| crystal | symmetry | system | functional | remark | result |
|---|---|---|---|---|---|
| bare CoSi2(111), ending in a Si-Co-Si trilayer | - | surface Co atom (bonded to 7 Si, and to Al of the adsorbate; 0.6 Å below the adsorbate-free surface's top heavy atom) beside intact adsorbed AlMeCl2, coverage 0.91 per nm² | r2SCAN+rVV10 | at best metastable, as a reacted form is lower | shortest Co–Si bond 2.25 Å; maximum Co–Si bond length 2.36 Å; length of the Co-Al bond to the adsorbed species 2.40 Å |
| Zn-doped rock-salt CaO (1 Zn replacing Ca in 16 formula units) | - | fully optimized at 0 GPa | DFT-PBEsol | not checked against measurements | total energy referenced to 0.937 NaCl-type CaO plus 0.063 wurtzite-type ZnO 42.7 meV per formula unit |
| the reactant complex of the gas-phase abstraction Zr(N(CH3)2)4 + OH → Zr(CH3NCH2)(N(CH3)2)3 + H2O | - | doublet | ωB97X-D3(BJ) | - | d(C–H) for the bond broken by the reaction 1.10 Å; C–H Mayer BO (bond cleaved in the reaction) 0.95; oxygen–hydrogen distance for the bond that the reaction forms 2.41 Å; O-H MBO (bond formed on reaction) 0.00 |
| layer of H atoms adsorbed on the Pd(111) surface | - | 15.1 H atoms per nm² | BEEF-vdW on rescaled rev-vdW-DF2 geometries | the same calculation in rev-vdW-DF2 missed its lab check on pure metals | mean adsorption energy of H per atom, gas-phase ½ H2 reference, negative if exothermic -0.27 eV |
| initial complex of ReF6 with TiCl4 on the gas-phase ligand-exchange pathway to ReClF5 + TiCl3F | - | spin doublet | r2SCAN-D4//ωB97X-D3(BJ) | not checked against measurements; strong spin-orbit coupling is left out | relative enthalpy at 298 K (vs. separated reactants) -8.1 kJ mol⁻¹ |
| Ga-Zn-O in the amorphous phase (Ga:Zn at. ratio 2:1) | - | O atom (neighbours Ga at 1.91 Å (which has 4 O), Zn at 1.96 Å (4 O), Zn at 1.99 Å (4 O), Ga at 2.06 Å (4 O); 2.86 Å from the defect) at interstitial H (charge -1; as H on metal; nearest metals Ga at 1.6 Å, Zn at 2.1 Å, Ga at 2.3 Å, Ga at 2.9 Å and Ga at 3.1 Å) | HSE06 ΔSCF on r2SCAN geometries | not checked against measurements; a learned potential made the glass; usually not the lowest form at this charge; includes a lasting rearrangement of the glass; without the cell's charged background, about 0.2 eV higher per unit of positive charge | oxygen 1s core-level binding energy minus its mean value in the film without defects -0.11 eV |
| amorphous Ga2O3 (a-Ga2O3) | - | Ga atom (bonded to 4 O at 1.80 to 1.92 Å), quenched structure 5, no defects | r2SCAN with semicore states | such values missed their lab check; a learned potential made the glass | C_Q(⁷¹Ga) 29.8 MHz |
| rhombohedral Bi3SbTe6 | R-3m, no. 166 | point defect Na_i, ordered phase of the alloy, optimal growth conditions for incorporation, Na chemical potential -1.78 eV relative to its elemental reference | r2SCAN+rVV10 with HSE06 band edges + a hydrogenic model with r2SCAN's band mass | a lower state may be missing; not checked against measurements | charge-state 0 formation energy (E_F at the VB maximum) 0.95 eV |
| amorphous In-Ga-Zn oxide (In:Ga:Zn = 3:1:2) | - | O atom (neighbours Ga at 1.85 Å (which has 3 O), Zn at 1.99 Å (4 O), In at 2.22 Å (6 O); 2.9 Å from the defect) at an O vacancy with one H 3.6 Å away (charge 0; as H on metal; the missing O was bonded to 3 In and 1 Ga; the metals nearest to the vacant site are Zn at 1.7 Å, Ga at 1.8 Å, In at 2.5 Å, Zn at 2.9 Å and Zn at 3.5 Å) | LAK on r2SCAN geometries | not checked against measurements; a learned potential made the glass; this form is never the stable one in HSE06 | contact hyperfine parameter for O-17 -53.0 MHz; ¹⁷O hyperfine tensor eigenvalue closest to zero -42.6 MHz; intermediate-magnitude principal value of the ¹⁷O hyperfine tensor -43.0 MHz; largest-magnitude principal value of the ¹⁷O hyperfine tensor -73.4 MHz |
| gas-phase abstraction from SiH2I2 by CF3 to form SiHI2 and CHF3 | - | - | ωB97X-D3(BJ) | - | reacting Si-H bond length in reactant 1 1.48 Å; Si-H Mayer BO (reacting bond, reactant 1) 0.94; Hirshfeld charge of Si in the first reactant 0.24 e |
| thermal ALD of ZrSi2 on Si-terminated ZrSi2(021) (axes c < a < b) from Zr(N(CH3)2)3Cp, then SiH4, then H2 | - | doses: 10 Pa for 2 s then 100 Pa for 10 s then 100 Pa for 10 s, with 5 s purges | a mean-field microkinetic model on r2SCAN+rVV10//rev-vdW-DF2 (worse than guessing on published processes) | this model missed its lab check; the model has no sink for the precursor's carbon, so any that stays limits growth; no growth of ZrSi2, with solid Si3N4 favoured; that may be false, as this functional puts deposition too far uphill | net areal density of Si atoms added per cycle at 100 °C 0.00 atoms/nm²; net areal density of Zr atoms added per cycle at 100 °C 0.00 atoms/nm²; net areal density of Si atoms added per cycle at 200 °C 0.00 atoms/nm²; net areal density of Zr atoms added per cycle at 200 °C 0.00 atoms/nm²; net areal density of Si atoms added per cycle at 300 °C 0.00 atoms/nm²; net areal density of Zr atoms added per cycle at 300 °C 0.00 atoms/nm² |
| non-crystalline As2Se3 | - | reaction Se-Se + HCl → Se-Cl + H-Se of one molecule with one Se-Se bond, at one 2.35 Å bond picked for a low transition state and for a low product, with the attacked Se bonded to 1 Se and 1 As, and the leaving Se to 1 Se and 1 As at an angle of 92° to the bond | r2SCAN+rVV10 | a learned potential made the glass | ZPE(pre-reaction complex) − ZPE(free molecule) − ZPE(empty glass) 0.04 eV; ZPE correction to the reaction energy (from the gas-phase molecule and pristine glass) 0.04 eV |